First-principles data

PbCsF₃ (No. 8) by PBEsol -> calculated electronic band gap 3.50 eV
HBO2 (P212121), gap: G0W0 by the Bethe-Salpeter equation (on r2SCAN's bands, from G0W0's gap) -> calculated energy of the lowest optically active exciton (with Eg from G0W0) 10.11 eV